Computed values

Bi3 Sb1 [Im-3m, no. 229] by GGA-PBEsol => lowest optical phonon at the zone centre (negative if imaginary) 15.80 cm⁻¹, reflectance at 589 nm 97.47 %, refractive index at 589 nm 0.192, extinction coefficient at 589 nm 5.379, refractive index at 193 nm 1.229, extinction coefficient at 193 nm 2.358
Fe1 Rb2 Se2 [Ibam, no. 72] by HISS (remark: doubtful: it relaxed to a cell whose proportions differ from the given one's by over 8%) => hole mass (harmonic mean over directions) 0.660 m_e, largest spin moment on one atom 3.667 μB
Br6 Cd1 Ni2 [P-31m, no. 162] by r2SCAN+rVV10 => lattice constant a 6.512 Å, lattice constant c 6.209 Å, density 5.165 g/cm³, mean distance to the nearest neighbour 2.580 Å
ordered NiVSi₁.₅Ge₀.₅ [P4mm, no. 99] by HSE06 hybrid DFT => energy of formation -0.24 eV/atom
Cu2CdS4 [I41/a] by vdW-DF-cx => volume 17.9 Å³/atom
SnBr2O3S2 [P3121] by r2SCAN+D3(BJ) => mean electron mass 1.31 m_e
Co3 Mn1 Ni2 Pd2 [P-4m2, no. 115] by DFT-LDA => net moment 1.26 μB/atom
C1 N1 Ti1 Zr1 [R3m, no. 160] by GGA-PBEsol => volume 11.0 Å³/atom
Ag1 Cu2 In4 [R-3m, no. 166] by GGA-PBEsol => volume 20.3 Å³/atom
SrAu3Ni2 [P6/mmm] by r2SCAN+rVV10 (remark: doubtful: the cells may be in different spin or electronic states, so their differences needn't come from the stated change) => density of states within about 0.2 eV of the Fermi level 0.484 states/eV per atom
N2 Ra1 [C2/c, no. 15] by PET-MAD-S 1.6 (machine-learned potential) => volume 20.5 Å³/atom
La3Rh4Ge4 [Immm] by GGA-PBEsol => volume 19.9 Å³/atom
Sc4Ag2CuAl [R-3m] by r2SCAN meta-GGA => elastic constant C33 166.4 GPa, elastic constant C44 34.12 GPa, Poisson's ratio (Hill average) 0.318, longitudinal speed of sound in a polycrystal 5.108 km/s, transverse speed of sound in a polycrystal 2.638 km/s, elastic Debye temperature 328.7 K
Se1 Sn3 Te2 [R32, no. 155] by r2SCAN meta-GGA => energy of formation -0.14 eV/atom
Ga1 U1 [Cmmm, no. 65], started as Cmmm by HSE06 hybrid DFT (remark: doubtful) => energy of formation -0.14 eV/atom
Au3 Bi1 Te4 [C2/m, no. 12] by MS-B86bl (remark: doubtful: it includes the strain energy of another functional's geometry) => energy of formation -0.11 eV/atom
CO2 [Pa-3] by DFT-LDA => lowest optical phonon at the zone centre (negative if imaginary) 85.18 cm⁻¹
Al1 La1 S3 [R-3c, no. 167], +1.5% uniaxial strain along [1-100] by HSE06 hybrid DFT (remark: doubtful: the cells may differ in a second way, such as a distortion that only some of them made, so their differences needn't come from the stated change) => theoretical band gap 2.18 eV
Cu1 Fe1 Ga2 Ir2 Ti2 [I-4, no. 82] by DFT-LDA => theoretical band gap 0.00 eV
C₁₀H₈BrNO₂S [P-1, no. 2] by r2SCAN+D3(BJ) => mean electron mass 1.63 m_e
fluorite-type PtSn₂, +1.5% biaxial strain in the (111) plane by PET-OMat-S (machine-learned potential) => energy relative to the unstrained cell 0.552 meV/atom, mean in-plane stress, positive in tension 0.470 GPa
2H-NbS2 [P63/mmc], -0.75% uniaxial strain along [1-100] by MS1 => density of states within about 0.2 eV of the Fermi level 0.871 states/eV per atom
F6 Rb1 Re1 [R-3, no. 148], on the lattice of CsReF6 by GGA-PBEsol => spin polarisation near the Fermi level 100 %, largest spin moment on one atom 1.526 μB
Pb1 Y1 Zn1 [P6₃/mmc, no. 194] by r2SCAN+rVV10+SOC => theoretical band gap 0.00 eV